SiC (F-43m), Si_i at the 90° C-core Shockley partial, Burgers vector 1/6⟨112⟩, line along ⟨110⟩, glide plane (111), core structure: glide set, with the double-period reconstruction, one defect per 12.3 Å of line by r2SCAN meta-GGA (remark: not checked against measurements; an electronic state is unsure) => charge transition level ε(+2/+1) at the dislocation core, relative to the bulk VBM 0.65 eV, charge transition level ε(+1/0) at the dislocation core, relative to the bulk VBM 1.34 eV, charge transition level ε(0/-1) at the dislocation core, relative to the bulk VBM 1.65 eV, charge transition level ε(+3/+2) in the bulk, relative to the VBM 1.28 eV, charge transition level ε(+2/0) in the bulk, relative to the VBM 1.42 eV
InP (F-43m), Si on P's site at the In core of the perfect 60° dislocation, Burgers vector 1/2⟨110⟩, line along ⟨110⟩, glide plane (111), core structure: glide set, with a 5/7 ring and a single period, one defect per 16.7 Å of line by HSE06 on r2SCAN geometries (remark: not checked against measurements; includes the potential of a charged line, which depends on the cell) => charge transition level ε(+1/-1) at the dislocation core, relative to the bulk VBM 0.34 eV
Si (Fd-3m), Si-site Zn impurity at the Frank partial bounding an extrinsic stacking fault, Burgers vector 1/3⟨111⟩, line along ⟨110⟩, fault plane (111), core structure: 5/7 ring, with every atom fourfold, one defect per 15.4 Å of line by r2SCAN meta-GGA (remark: not checked against measurements) => charge transition level ε(+1/0) in the bulk, relative to the VBM 0.01 eV, charge transition level ε(0/-1) in the bulk, relative to the VBM 0.16 eV, charge transition level ε(-1/-2) in the bulk, relative to the VBM 0.45 eV
BAs (F-43m), Au_B at the B core of the 30° Shockley partial dislocation, Burgers vector 1/6⟨112⟩, line along ⟨110⟩, glide plane (111), core structure: glide set, with its core atoms paired along the line, one defect per 13.5 Å of line by r2SCAN meta-GGA (remark: not checked against measurements) => charge transition level ε(+1/0) in the bulk, relative to the VBM 0.11 eV, charge transition level ε(0/-1) in the bulk, relative to the VBM 0.53 eV, charge transition level ε(-1/-2) in the bulk, relative to the VBM 1.12 eV